Simulation summary

r2SCAN+D3(BJ)-ATM gives rubidium cadmium lanthanum fluoride (RbCdLaF₆) (P312) a calculated smallest valence-to-conduction band gap at the same k-point of 5.823 eV.
PET-OMat-S (machine-learned potential) predicts that famatinite-type As₄GaIn₃ has a formation enthalpy of -0.3 eV per atom.
DFT (PBEsol) predicts that intermetallic HfCoAl₅ (P4/mmm) has a mean atomic volume of 16 Å³ per atom.
DFT (r2SCAN) gives ZnGaAsS (R3m) (remark: without LO-TO splitting) a highest phonon wavenumber at q = 0 (without LO–TO splitting) of 309 1/cm.
SCAN predicts that intermetallic MoRhCu₂ (P4/mmm) has a formation enthalpy of 0.3 eV per atom.
mBEEF predicts that intermetallic Nb₂Mo₃ (C2/m) has a density of states within about 0.2 eV of the Fermi energy of 0.544 states/eV per atom.
hybrid DFT (HSE06) predicts that Br₃ClGeRb₂ (Immm) has a length of lattice vector a of 5.255 Å, a unit-cell parameter b of 5.478 Å, a lattice parameter c of 17.41 Å, a crystal density of 3.438 g/cm3 and a mean NN distance of 2.933 Å.
DFT (PBEsol) gives intermetallic MgLaYAl (F-43m) a density of states within about 0.2 eV of the Fermi energy of 0.701 states/eV per atom and a mean Fermi speed of 2.733 10⁵ m/s.
In experiments on Ca2SnO4 (Pbam), the band gap is 5.05 eV. r2SCAN+D3(BJ)-ATM predicts that calcium tin oxide (Ca₂SnO₄) (Pbam) has a calculated VBM–CBM gap of 3.6 eV.
AM05 gives intermetallic SrRhZn (P-6m2) a formation enthalpy of -0.2 eV per atom.
DFT (r2SCAN) predicts that Z-phase CrNTa (P4/nmm) has a formation enthalpy of -0.8 eV per atom.
DFT (PBEsol) gives KScIn2Br6 (R3) a formation enthalpy of -1.4 eV per atom.
r2SCAN-L gives rhenium nitride (Re₃N) (P-6m2) a mean atomic volume of 12 Å³ per atom.
hybrid DFT (HSE06) predicts that intermetallic Y₂ZnIn (P4/mmm) (under uniaxial strain of +1.2% in the [001] direction) has a lowest optical phonon frequency at Γ (imaginary shown as negative) of 102.0 1/cm.
PET-OMat-S (machine-learned potential) gives intermetallic WNiPt₃ (Cm) a formation enthalpy of -0.3 eV per atom.
hybrid DFT (HSE06) predicts that BrCl₃Cs₂I₂Pb₂ (Amm2) has a calculated smallest valence-to-conduction band gap at the same k-point of 2.384 eV.